r2SCAN gives rhombohedral Si₂OF₆ [#148] a formation energy per atom of -3.32 eV per atom.